Simulation summary

Formula  Space group  Method  Remark  V/N [Å^3/atom]
Tl2MgCaBrCl5  P1  r2SCAN  doubtful: the cells may differ in a second way, such as a distortion that only some of them made, so their differences needn't come from the stated change  28